DFT results

monolayer H-terminated Si(110) (one H per top Si atom) after adsorbing 0.8 HF molecules per nm², removal of one surface atom as SiHF(g), simulation cell with a 1.25 nm² cross-section parallel to the surface by r2SCAN+rVV10 (remark: not checked against measurements; a rebuilt layer, which a real surface needn't reach; an upper bound) => energy cost of removal at the easiest site found, with any ligands abstracted from the surface 4.54 eV